DFT results

Task: estimate the PBEsol+SOC result for B1 RbF (uniaxial strain ∥ [110]: +2%).
Answer: theoretical direct band gap 5.667 eV
As measured, unstrained RbF (Fm-3m) has a band gap of 10.4 eV.